hybrid DFT (HSE06) run on HgZnSe2 (P-4m2), neutral O interstitial, 32-atom cell, from the pure elements finished: defect formation energy = 0.22 eV
HISS run on YbVO4 (I41/amd), (110) surface, 4.9 Å film (remark: doubtful: it includes the strain energy of another functional's geometry) finished: surface energy σ = -0.21 J/m2